Relaxed structures from a DFT study of Ga on Hf's site near the interface of amorphous HfO2 on amorphous InGa3Zn2O8

They can include metastable forms and reference structures, such as a clean host or a free molecule. Learned potentials proposed many of the starting structures, and made any amorphous part.

A periodic cell (Ga31Hf39In10O160Zn20, net moment 1 μB), relaxed in r2SCAN:
260
Lattice="11 0 0 0 11 0 0 0 25.96" pbc="T T T"
O 6.241 8.441 0.009
Ga 0.862 4.883 0.171
O 0.633 1.354 0.411
Ga 1.793 9.395 0.568
O 4.266 0.002 0.685
O 4.495 5.764 0.742
O 10.261 5.874 0.92
O 0.46 8.138 0.856
O 3.417 8.479 0.924
Zn 4.77 1.901 0.999
In 9.758 2.461 1.126
O 7.711 9.977 1.296
Zn 7.296 0.864 1.709
O 1.812 5.544 1.665
O 7.166 5.887 1.697
Zn 7.067 8.003 1.777
In 9.792 9.819 1.824
O 1.055 10.4 1.966
O 6.22 2.633 2.149
Zn 5.706 4.586 2.06
Ga 4.493 9.787 2.111
Ga 1.412 1.315 2.158
O 3.161 2.049 2.193
Ga 0.491 6.804 2.263
O 0.589 3.054 2.406
O 9.001 7.792 2.353
O 9.34 0.868 2.486
Ga 8.874 5.643 2.533
In 3.456 6.779 2.474
O 8.894 3.756 2.56
Zn 2.612 3.865 2.694
O 5.224 8.092 2.858
O 5.779 0.068 2.98
O 1.702 7.873 3.158
O 4.234 4.904 3.366
O 3.351 10.182 3.508
Zn 7.548 2.893 3.625
O 10.576 5.825 3.55
Zn 4.067 1.032 3.715
Ga 1.506 9.679 3.744
Ga 0.145 4.097 3.9
O 10.306 9.647 3.986
O 1.174 0.78 4.084
O 8.162 6.053 4.303
In 10.084 0.804 4.513
In 9.049 7.959 4.5
Ga 6.744 10.662 4.473
O 1.883 4.3 4.563
Ga 5.447 7.883 4.713
O 7.092 8.895 4.699
O 8.022 0.974 4.949
O 3.472 6.901 4.861
O 10.215 2.983 5.035
O 6.607 3.555 5.115
Ga 3.468 5.047 5.157
O 3.685 2.01 5.265
Ga 7.21 5.189 5.572
O 1.612 9.327 5.597
O 5.888 6.439 5.724
O 5.857 0.257 5.974
In 1.907 1.282 6.02
Ga 2.746 8.023 6.107
Zn 5.071 2.903 6.193
O 4.559 8.695 6.332
O 9.723 7.91 6.463
O 10.817 0.344 6.56
Zn 0.001 9.329 6.674
Ga 7.462 1.11 6.773
Ga 10.415 3.405 6.808
O 4.076 4.538 6.833
Ga 4.725 10.383 7.1
O 1.047 2.69 7.303
O 7.927 5.177 7.297
O 10.513 5.159 7.275
O 3.023 0.038 7.385
Zn 5.63 7.239 7.416
O 6.319 2.314 7.59
O 9.087 2.313 7.6
Ga 9.104 6.614 7.621
O 2.013 7.427 7.681
O 8.318 10.756 7.789
Ga 9.94 0.618 8.227
O 7.395 7.64 8.219
Zn 0.908 5.882 8.256
O 5.779 10.381 8.592
In 7.679 3.594 8.724
O 0.363 9.837 8.654
Ga 4.189 4.668 8.764
Ga 7.436 9.411 8.842
O 4.527 6.665 8.888
Ga 2.173 10.357 8.882
Zn 1.739 2.672 9.016
O 3.749 2.865 9.111
Zn 5.497 1.499 9.172
O 10.18 6.905 9.213
Ga 2.826 7.398 9.413
O 5.979 4.613 9.549
O 3.442 9.183 9.516
O 2.347 5.468 9.563
O 1.939 0.788 9.967
Ga 10.694 8.702 10.011
O 9.934 1.002 10.066
O 7.177 2.032 10.128
O 8.914 9.358 10.134
In 6.341 6.609 10.156
O 8.808 4.158 10.506
O 6.391 8.797 10.467
O 1.331 7.854 10.573
Ga 4.84 9.861 10.638
O 4.824 0.675 10.741
Ga 9.54 5.86 10.686
O 1.119 3.163 10.755
Ga 8.312 0.879 11
In 3.35 2.036 11.14
Zn 0.525 0.471 11.192
O 8.15 6.877 11.183
Ga 1.84 4.849 11.38
Zn 7.277 3.404 11.689
O 3.52 4.055 11.656
O 10.975 5.338 11.667
Ga 7.906 8.806 11.681
O 0.076 9.611 11.828
O 5.2 6.545 11.888
In 10.335 3.084 12.056
O 7.594 10.672 12.191
O 4.427 9.3 12.332
O 8.458 2.01 12.513
Ga 1.146 8.059 12.471
Ga 4.809 4.936 12.553
O 2.084 6.341 12.774
O 2.962 1.055 12.914
O 0.145 1.272 12.932
O 6.047 3.697 13.079
Zn 5.651 8.01 13.117
O 1.235 3.751 13.333
O 10.593 7.429 13.393
O 7.549 8.25 13.38
Zn 10.38 10.416 13.445
Zn 3.452 10.262 13.575
O 9.599 4.229 13.719
Hf 0.183 5.51 13.84
O 2.13 8.625 14.029
Hf 7.419 0.776 14.088
Hf 1.806 2.066 14.146
O 4.26 5.217 14.325
Zn 8.983 7.569 14.466
Hf 3.136 6.863 14.635
O 8.889 10.649 14.696
O 4.895 7.838 14.885
O 5.754 1.774 15.026
O 0.338 10.488 15.119
Hf 5.314 3.722 15.212
O 6.218 10.387 15.238
O 8.565 2.095 15.307
O 1.622 5.647 15.291
O 3.12 10.803 15.406
O 3.187 2.912 15.465
O 7.045 4.854 15.588
O 10.043 5.861 15.6
Hf 8.888 4.118 15.682
O 0.732 1.886 15.841
Hf 10.002 0.792 16.076
O 8.054 7.711 16.121
Hf 1.592 9.386 16.122
Hf 6.216 8.584 16.274
Hf 4.785 0.436 16.371
O 2.682 7.587 16.571
O 0.001 8.039 16.738
O 0.033 3.996 16.992
Hf 0.655 6.105 17.013
Hf 1.945 2.974 17.182
O 5.408 3.808 17.214
O 4.731 9.579 17.346
O 5.475 7.068 17.536
O 9.925 10.341 17.512
O 8.467 4.253 17.672
O 3.582 1.677 17.832
O 9.625 1.819 17.843
Hf 6.801 5.507 17.848
Hf 9.138 8.385 17.75
O 7.36 9.374 17.92
O 2.117 10.089 17.868
O 6.052 0.855 17.986
O 2.197 4.841 17.997
Hf 3.677 8.043 18.371
O 1.133 1.793 18.649
O 8.209 6.754 18.717
Hf 10.092 3.625 18.838
Hf 5.411 2.677 18.925
O 10.765 5.752 18.869
O 1.694 7.562 19.044
Hf 10.116 0.429 19.224
Ga 6.756 10.61 19.16
Hf 2.63 0.473 19.32
O 6.079 4.745 19.519
O 3.84 6.403 19.627
O 10.111 8.36 19.558
O 7.059 2.243 19.909
Hf 1.784 5.641 19.897
O 3.492 9.481 19.976
O 8.438 10.754 20.056
O 4.535 1.114 20.18
O 0.797 10.722 20.151
O 0.759 3.918 20.312
O 8.916 4.506 20.26
O 9.922 2.064 20.438
Hf 9.435 6.469 20.443
O 4.194 3.359 20.454
Hf 0.883 8.734 20.526
O 6.178 9.829 20.799
O 2.353 1.556 21.217
Hf 4.732 5.342 21.171
O 0.378 6.765 21.297
Hf 7.638 3.369 21.363
O 8.09 7.715 21.358
Hf 0.581 2.327 21.527
O 2.661 5.61 21.728
Hf 4.432 9.102 21.805
Hf 8.114 9.67 21.801
O 10.262 9.492 21.934
O 6.598 4.975 22.038
O 5.278 7.212 21.953
O 2.329 8.453 22.047
Hf 4.197 2.045 22.14
O 9.071 5.689 22.52
O 6.214 2.219 22.59
O 4.306 10.983 22.568
O 4.206 4.022 22.931
O 8.746 2.773 22.975
Hf 7.205 6.735 22.961
O 0.521 3.495 23.141
Hf 1.66 6.8 23.056
O 0.415 0.965 23.258
O 7.036 8.814 23.404
O 8.665 10.763 23.489
Hf 10.667 10.182 23.748
Hf 9.701 4.343 23.85
O 0.376 8.244 23.96
O 4.222 8.918 24.007
O 3.183 1.713 24.078
O 3.08 6.373 24.42
Hf 7.11 2.258 24.453
O 0.301 5.819 24.486
O 5.771 6.021 24.475
Hf 3.933 10.841 24.589
Hf 1.275 2.179 24.693
O 6.086 0.348 24.756
Hf 4.134 4.52 24.825
O 8.399 6.841 24.752
O 8.029 4.038 25.013
O 1.91 10.332 24.968
Hf 7.487 9.955 25.125
O 5.424 3.051 25.441
Hf 10.199 7.391 25.372
Hf 4.598 7.491 25.37
O 10.68 3.512 25.54
O 2.327 3.84 25.491
O 9.616 9.465 25.491
Zn 7.23 5.588 25.788
O 8.237 1.363 25.918

A periodic cell (Ga31Hf39In10O160Zn20, net moment 1 μB), relaxed in r2SCAN:
260
Lattice="11 0 0 0 11 0 0 0 25.96" pbc="T T T"
O 6.263 8.409 0.001
Ga 0.877 4.869 0.182
O 0.649 1.345 0.413
Ga 1.805 9.387 0.563
O 4.504 5.752 0.734
O 4.27 10.994 0.676
O 10.269 5.86 0.935
O 0.478 8.123 0.858
O 3.429 8.467 0.915
Zn 4.772 1.89 0.998
In 9.764 2.445 1.125
O 7.709 9.963 1.3
Zn 7.298 0.854 1.709
O 1.822 5.534 1.674
O 7.174 5.875 1.701
Zn 7.073 7.989 1.777
In 9.795 9.809 1.826
O 1.062 10.388 1.964
O 6.222 2.627 2.148
Zn 5.707 4.577 2.056
Ga 4.499 9.782 2.103
Ga 1.42 1.306 2.158
O 3.169 2.04 2.197
Ga 0.502 6.796 2.272
O 9.011 7.784 2.35
O 0.598 3.046 2.409
O 9.346 0.856 2.485
Ga 8.884 5.63 2.533
In 3.467 6.772 2.463
O 8.902 3.742 2.561
Zn 2.622 3.855 2.701
O 5.23 8.086 2.855
O 5.784 0.062 2.979
O 1.715 7.864 3.162
O 4.24 4.902 3.368
O 3.36 10.174 3.505
Zn 7.548 2.887 3.622
O 10.583 5.818 3.558
Zn 4.074 1.023 3.717
Ga 1.514 9.671 3.741
Ga 0.153 4.09 3.901
O 10.308 9.64 3.989
O 1.179 0.771 4.082
O 8.168 6.046 4.301
In 10.088 0.798 4.511
In 9.051 7.953 4.498
Ga 6.749 10.657 4.472
O 1.891 4.291 4.57
Ga 5.446 7.881 4.711
O 7.094 8.89 4.699
O 8.025 0.972 4.946
O 3.479 6.901 4.865
O 10.224 2.977 5.036
O 6.611 3.551 5.115
Ga 3.473 5.048 5.157
O 3.689 2.003 5.265
Ga 7.212 5.187 5.569
O 1.616 9.326 5.597
O 5.893 6.439 5.723
O 5.861 0.256 5.971
In 1.907 1.283 6.018
Ga 2.749 8.023 6.108
Zn 5.072 2.902 6.19
O 4.562 8.696 6.333
O 9.722 7.91 6.463
O 10.817 0.343 6.557
Zn 0.002 9.329 6.669
Ga 7.464 1.113 6.77
Ga 10.417 3.404 6.809
O 4.08 4.538 6.834
Ga 4.726 10.386 7.097
O 1.047 2.687 7.306
O 7.924 5.181 7.296
O 10.51 5.157 7.281
O 3.023 0.04 7.386
Zn 5.631 7.239 7.414
O 6.318 2.315 7.589
O 9.086 2.313 7.598
Ga 9.102 6.617 7.621
O 2.01 7.432 7.683
O 8.317 10.758 7.789
Ga 9.941 0.618 8.224
O 7.391 7.643 8.224
Zn 0.906 5.887 8.256
O 5.777 10.387 8.591
In 7.678 3.598 8.72
O 0.36 9.846 8.653
Ga 4.192 4.672 8.763
Ga 7.431 9.416 8.842
O 4.525 6.668 8.886
Ga 2.172 10.361 8.883
Zn 1.74 2.676 9.018
O 3.749 2.871 9.115
Zn 5.499 1.495 9.17
O 10.175 6.912 9.212
Ga 2.824 7.402 9.415
O 3.439 9.187 9.521
O 5.98 4.618 9.554
O 2.344 5.476 9.566
O 1.942 0.793 9.97
Ga 10.688 8.71 10.009
O 9.933 1.008 10.063
O 7.175 2.038 10.126
O 8.908 9.363 10.134
In 6.336 6.618 10.157
O 8.806 4.166 10.502
O 6.385 8.805 10.472
O 1.325 7.865 10.573
Ga 4.833 9.866 10.647
O 4.828 0.68 10.745
Ga 9.533 5.869 10.684
O 1.111 3.171 10.752
Ga 8.312 0.887 10.996
In 3.355 2.042 11.14
Zn 0.523 0.479 11.19
O 8.144 6.884 11.188
Ga 1.834 4.856 11.378
Zn 7.266 3.416 11.681
O 3.512 4.06 11.663
O 10.97 5.351 11.665
Ga 7.901 8.813 11.683
O 0.067 9.621 11.829
O 5.186 6.559 11.886
In 10.326 3.096 12.048
O 7.599 10.681 12.19
O 4.417 9.31 12.342
O 8.451 2.023 12.508
Ga 1.137 8.073 12.47
Ga 4.804 4.948 12.551
O 2.076 6.354 12.773
O 2.955 1.061 12.913
O 0.135 1.282 12.928
O 6.048 3.721 13.078
Zn 5.643 8.018 13.121
O 1.225 3.763 13.329
O 10.585 7.44 13.395
O 7.541 8.26 13.383
Zn 10.369 10.431 13.445
Zn 3.448 10.271 13.592
O 9.586 4.246 13.712
Hf 0.175 5.521 13.834
O 2.114 8.64 14.033
Hf 7.413 0.798 14.078
Hf 1.795 2.075 14.136
O 4.248 5.232 14.323
Zn 8.978 7.586 14.468
Hf 3.13 6.881 14.629
O 8.876 10.665 14.698
O 4.89 7.856 14.893
O 5.752 1.804 15.005
O 0.317 10.492 15.125
Hf 5.292 3.743 15.224
O 6.207 10.413 15.212
O 8.557 2.112 15.306
O 1.615 5.66 15.288
O 3.105 10.81 15.422
O 3.175 2.908 15.46
O 7.021 4.883 15.593
O 10.032 5.869 15.597
Hf 8.865 4.133 15.671
O 0.712 1.887 15.827
Hf 9.984 0.798 16.081
O 8.054 7.74 16.126
Hf 1.576 9.395 16.126
Hf 6.227 8.633 16.263
Hf 4.785 0.494 16.361
O 2.672 7.606 16.555
O 10.999 8.029 16.765
O 0.003 3.991 16.989
Hf 0.634 6.094 17.003
Hf 1.916 2.943 17.18
O 5.374 3.819 17.223
O 4.747 9.633 17.336
O 5.451 7.122 17.535
O 9.954 10.345 17.521
O 8.439 4.268 17.661
O 3.553 1.668 17.803
Hf 6.78 5.54 17.832
Hf 9.122 8.404 17.773
O 6.06 0.891 17.948
O 9.603 1.813 17.853
O 7.351 9.409 17.932
O 2.183 9.992 17.902
O 2.187 4.813 17.996
Hf 3.665 8.158 18.311
O 1.125 1.767 18.647
O 8.213 6.763 18.707
Hf 10.046 3.617 18.828
O 10.777 5.734 18.878
Hf 5.301 2.664 18.952
O 1.768 7.494 19.1
Hf 10.127 0.424 19.234
Ga 6.699 10.656 19.183
Hf 2.695 0.48 19.372
O 5.983 4.873 19.501
O 3.916 6.42 19.591
O 10.144 8.346 19.558
O 6.997 2.334 19.892
Hf 1.748 5.543 19.889
O 3.48 9.43 20.009
O 4.532 1.048 20.133
O 8.425 10.771 20.057
O 8.874 4.516 20.23
O 0.81 10.709 20.155
O 0.705 3.889 20.338
O 4.109 3.479 20.436
Hf 9.449 6.458 20.447
O 9.867 2.066 20.453
Hf 0.923 8.726 20.534
O 6.21 9.776 20.812
O 2.31 1.562 21.223
Hf 4.776 5.296 21.223
O 0.388 6.737 21.307
Hf 7.697 3.315 21.394
O 8.115 7.693 21.362
Hf 0.531 2.293 21.568
O 2.726 5.715 21.657
Hf 4.47 9.093 21.809
Hf 8.126 9.652 21.794
O 10.279 9.48 21.935
Hf 4.203 2.008 22.005
O 6.642 4.926 22.038
O 5.312 7.204 21.972
O 2.31 8.473 22.09
O 9.095 5.648 22.502
O 6.234 2.208 22.577
O 4.307 10.972 22.552
O 4.212 4.01 22.91
O 8.794 2.736 23.015
Hf 7.224 6.714 22.959
Hf 1.653 6.816 23.062
O 0.536 3.496 23.152
O 0.401 0.958 23.272
O 7.08 8.783 23.417
O 8.672 10.75 23.487
Hf 10.668 10.165 23.752
Hf 9.704 4.345 23.883
O 0.372 8.227 23.972
O 4.246 8.918 24.007
O 3.184 1.706 24.051
O 3.09 6.358 24.4
Hf 7.108 2.233 24.451
O 0.314 5.811 24.503
O 5.781 5.996 24.465
Hf 3.937 10.852 24.568
O 6.09 0.331 24.745
Hf 1.297 2.17 24.695
O 8.429 6.769 24.742
Hf 4.142 4.496 24.806
O 8.024 4.012 25.023
O 1.914 10.32 24.96
Hf 7.493 9.944 25.127
O 5.425 3.032 25.437
Hf 10.203 7.374 25.39
Hf 4.61 7.478 25.355
O 2.34 3.829 25.498
O 9.614 9.443 25.495
O 10.692 3.504 25.554
Zn 7.22 5.561 25.793
O 8.239 1.339 25.92

A periodic cell (Ga31Hf39In10O160Zn20, net moment 1 μB), relaxed in r2SCAN:
260
Lattice="11 0 0 0 11 0 0 0 25.96" pbc="T T T"
O 6.286 8.404 0.018
Ga 0.853 4.874 0.204
O 0.605 1.337 0.384
Ga 1.804 9.359 0.564
O 4.263 0 0.678
O 4.498 5.757 0.745
O 0.561 8.026 0.8
O 3.445 8.472 0.927
Zn 4.742 1.903 0.988
O 10.252 5.848 0.961
In 9.707 2.45 1.096
O 7.676 9.973 1.347
Zn 7.257 0.869 1.728
O 1.814 5.516 1.702
O 7.167 5.883 1.715
Zn 7.071 7.983 1.797
In 9.766 9.839 1.842
O 1.014 10.366 1.941
Ga 1.38 1.305 2.13
O 6.197 2.628 2.15
Zn 5.696 4.585 2.079
Ga 4.489 9.784 2.105
O 3.135 2.036 2.18
Ga 0.489 6.788 2.281
O 9.037 7.799 2.339
O 0.566 3.041 2.392
O 9.321 0.879 2.483
Ga 8.88 5.617 2.534
In 3.452 6.776 2.471
O 8.872 3.734 2.558
Zn 2.611 3.849 2.699
O 5.221 8.088 2.866
O 5.755 0.068 2.996
O 1.688 7.87 3.17
O 4.227 4.899 3.375
O 3.328 10.18 3.485
Zn 7.532 2.879 3.631
O 10.572 5.808 3.572
Zn 4.044 1.027 3.702
Ga 1.488 9.68 3.736
Ga 0.148 4.08 3.893
O 10.291 9.659 4
O 1.162 0.772 4.062
O 8.153 6.061 4.293
In 10.075 0.816 4.51
In 9.053 7.956 4.494
Ga 6.738 10.661 4.477
O 1.882 4.269 4.572
Ga 5.449 7.885 4.713
O 7.096 8.896 4.696
O 8.013 0.985 4.943
O 3.462 6.896 4.864
O 10.211 2.981 5.036
O 6.597 3.563 5.114
Ga 3.457 5.045 5.157
O 3.683 1.998 5.262
Ga 7.208 5.195 5.567
O 1.612 9.34 5.594
O 5.886 6.443 5.727
O 5.863 0.258 5.982
In 1.9 1.278 6.008
Ga 2.742 8.03 6.099
Zn 5.064 2.902 6.189
O 4.557 8.702 6.324
O 9.729 7.91 6.457
O 10.816 0.351 6.554
Zn 10.998 9.337 6.666
Ga 7.464 1.118 6.772
Ga 10.419 3.408 6.807
O 4.071 4.537 6.831
Ga 4.723 10.389 7.1
O 1.047 2.686 7.3
O 7.933 5.183 7.289
O 10.518 5.16 7.282
O 3.023 0.047 7.381
Zn 5.633 7.255 7.412
O 6.321 2.324 7.587
O 9.089 2.318 7.598
Ga 9.113 6.617 7.616
O 2.014 7.436 7.678
O 8.323 10.764 7.787
Ga 9.947 0.625 8.225
O 7.402 7.647 8.215
Zn 0.913 5.892 8.257
O 0.364 9.85 8.649
O 5.781 10.382 8.591
In 7.686 3.605 8.72
Ga 4.194 4.681 8.756
Ga 7.444 9.418 8.835
O 4.533 6.676 8.881
Ga 2.174 10.368 8.878
Zn 1.741 2.685 9.011
O 3.751 2.881 9.109
Zn 5.507 1.514 9.168
O 10.188 6.916 9.208
Ga 2.833 7.409 9.406
O 5.983 4.624 9.541
O 3.445 9.194 9.51
O 2.355 5.48 9.563
O 1.944 0.802 9.961
Ga 10.703 8.712 10.009
O 9.943 1.013 10.063
O 7.185 2.049 10.13
In 6.356 6.619 10.142
O 8.925 9.372 10.131
O 8.814 4.173 10.501
O 6.402 8.807 10.459
O 1.339 7.865 10.568
Ga 4.853 9.876 10.617
O 4.83 0.689 10.729
Ga 9.547 5.873 10.682
O 1.12 3.178 10.751
Ga 8.323 0.897 10.998
In 3.358 2.05 11.127
Zn 0.532 0.488 11.19
O 8.159 6.892 11.178
Ga 1.843 4.863 11.379
Zn 7.296 3.423 11.689
O 3.519 4.064 11.665
O 10.981 5.36 11.668
Ga 7.913 8.829 11.671
O 0.098 9.629 11.829
O 5.202 6.552 11.867
In 10.354 3.098 12.07
O 7.591 10.696 12.185
O 4.447 9.321 12.317
O 8.482 2.028 12.514
Ga 4.824 4.944 12.539
Ga 1.171 8.081 12.463
O 2.092 6.355 12.772
O 2.979 1.079 12.903
O 0.174 1.276 12.942
O 6.061 3.708 13.076
Zn 5.657 8.015 13.085
O 1.226 3.771 13.331
O 10.615 7.461 13.393
O 7.548 8.271 13.363
Zn 10.444 10.427 13.47
Zn 3.493 10.298 13.562
O 9.598 4.261 13.718
Hf 0.182 5.538 13.842
O 2.169 8.644 14.014
Hf 7.454 0.797 14.086
Hf 1.833 2.092 14.141
O 4.285 5.238 14.312
Zn 9.005 7.638 14.442
Hf 3.139 6.862 14.622
O 8.926 10.674 14.67
O 4.911 7.838 14.862
O 5.789 1.78 15.032
Hf 5.311 3.723 15.204
O 0.332 10.457 15.193
O 8.61 2.111 15.317
O 1.632 5.654 15.285
O 6.3 10.389 15.294
O 3.213 2.954 15.43
O 3.165 10.841 15.39
O 7.052 4.855 15.619
O 10.054 5.899 15.61
Hf 8.917 4.144 15.688
O 0.757 1.88 15.832
Hf 10.01 0.794 16.097
O 8.08 7.802 16.085
Hf 1.702 9.432 16.113
Hf 6.197 8.555 16.246
Hf 4.863 0.429 16.419
O 2.705 7.582 16.572
O 0.05 8.071 16.764
O 0.036 4.008 16.966
Hf 0.698 6.138 17.022
Hf 1.954 3.01 17.158
O 5.354 3.858 17.214
O 4.715 9.548 17.31
O 9.702 10.337 17.522
O 5.521 7.065 17.555
O 8.483 4.232 17.675
Hf 9.208 8.338 17.734
O 3.606 1.723 17.807
O 9.676 1.789 17.884
Hf 6.804 5.453 17.853
O 2.122 10.164 17.861
O 6.073 0.873 17.99
O 2.2 4.864 18.001
O 7.325 9.275 18.091
Hf 3.697 8.026 18.396
O 1.208 1.925 18.668
O 8.207 6.763 18.687
Hf 10.14 3.61 18.832
O 10.76 5.763 18.849
Hf 5.259 2.734 18.929
O 1.702 7.545 19.026
Hf 9.984 0.359 19.287
Hf 2.65 0.537 19.33
O 6.125 4.668 19.54
O 3.864 6.395 19.638
O 10.116 8.398 19.57
Ga 6.437 0.214 19.73
Hf 1.79 5.639 19.914
O 6.924 2.137 19.971
O 3.435 9.417 19.994
O 4.588 1.006 20.137
O 0.761 10.741 20.084
O 8.897 4.48 20.211
O 8.312 10.816 20.172
O 9.895 2.051 20.442
O 4.09 3.467 20.436
O 0.715 3.955 20.353
Hf 9.45 6.45 20.438
Hf 0.924 8.76 20.515
O 6.169 9.865 21.048
O 2.308 1.576 21.201
Hf 4.713 5.332 21.203
Hf 7.624 3.372 21.344
O 0.384 6.781 21.276
O 8.081 7.681 21.338
Hf 0.535 2.341 21.546
O 2.656 5.646 21.747
Hf 4.383 9.086 21.844
O 10.285 9.529 21.93
Hf 8.129 9.621 21.852
O 5.293 7.221 21.994
Hf 4.158 2.032 22.051
O 6.587 4.941 22.054
O 2.276 8.473 22.103
O 9.086 5.649 22.437
O 6.176 2.194 22.562
O 4.171 10.981 22.554
O 4.189 4.01 22.922
O 8.684 2.829 22.982
Hf 7.228 6.696 22.956
Hf 1.626 6.798 23.079
O 0.447 3.512 23.158
O 0.41 0.967 23.254
O 7.214 8.712 23.523
O 8.681 10.764 23.528
Hf 10.672 10.181 23.766
Hf 9.627 4.408 23.919
O 0.295 8.217 23.948
O 4.268 8.93 24.02
O 3.147 1.732 24.071
Hf 7.07 2.214 24.424
O 3.087 6.389 24.416
O 0.307 5.813 24.521
O 5.783 5.99 24.482
Hf 3.896 10.863 24.573
O 6.049 0.316 24.702
Hf 1.244 2.211 24.681
O 8.498 6.529 24.712
Hf 4.117 4.508 24.811
O 1.891 10.282 24.955
O 8.015 3.92 25.12
Hf 7.49 9.987 25.177
O 5.397 3.028 25.423
Hf 10.184 7.376 25.404
Hf 4.628 7.482 25.367
O 2.313 3.848 25.499
O 9.606 9.424 25.545
O 10.661 3.518 25.555
Zn 7.184 5.496 25.818
O 8.185 1.263 25.9
